Computed values

* Hf–Pb pair (neutral atoms, isolated), lowest electronic state found, relative to the separate atoms: scalar-relativistic PBE0 (remark: not checked against measurements; lacks spin-orbit coupling, which matters here) interatomic potential at 2 Å 3.576 eV, interatomic potential at 2.2 Å 0.055 eV, interatomic potential at 2.4 Å -1.355 eV
* clean Mo(110) surface, reaction AlEt3 → AlEt2* + Et* (AlEt3 = triethylaluminium) at a full inhibitor layer of butanethiol (bound by BuSH → C4H9S* + ½ H2; 5.9 per nm²), 1.54 nm² cell: r2SCAN+rVV10 (remark: an unconfirmed saddle; the inhibitors move aside, over an unknown barrier) reacting Al–C bond distance at the saddle point 2.42 Å, reacting Al–Mo bond distance at the saddle point 3.96 Å, reacting C–Mo bond distance at the saddle point 2.86 Å
* cubic AuBe in P213, No. 198, r2SCAN structure: r2SCAN + Boltzmann transport with a constant relaxation time (remark: this method missed its lab check on Hall coefficients for a constant mean free path; the mean Hall coefficient's sign depends on the scattering that is assumed) low-field Hall coefficient R0 at T = 295 K -0.071 ×10⁻¹⁰ m³/C
* Lu5Pb3 in P63/mcm, r2SCAN structure: LAK + Boltzmann transport with a constant mean free path (remark: the same calculation in r2SCAN missed its lab check) single-band carrier concentration at 295 K from the absolute value of the mean RH 0.969 ×10²² cm⁻³, μH/λ at 295 K (mean free path λ in nm) 1.58 cm2/V·s